Simulation summary

Within HSE, MnO2 (manganese dioxide) in I4/m is found to have a computed direct gap E_g^dir of 3.15 eV, a calculated density of 4.34 g/cc and a ΔE vs. competing phases of -40 meV/atom. In the lab, it shows a density of 4.21 g/cm³ (α). In the lab, MnO2 (β, P42/mnm) shows a band gap of 0.26 eV.